Cs2BiVO6 in #11 | r2SCAN | volumetric mass density 4.76 g/cc | energy relative to competing phases 129 meV/atom | cohesive energy (E_coh) 4.33 eV per atom
SrThN2 in #166, temperature: 600, bands: hse06, carriers: holes, doping: 19 | phonons at Γ and the response to a field (r2SCAN) | zero-frequency dielectric constant ε(0) given to AMSET 58.0 | ħω_po 63 meV